Simulation summary

CaCoC (P4_2/mmc), without spin polarization by r2SCAN -> heat of formation 0.2 eV per atom
BaZn2Sb2 (Pnma) by PBE -> net magnetization 0.0 μ_B/atom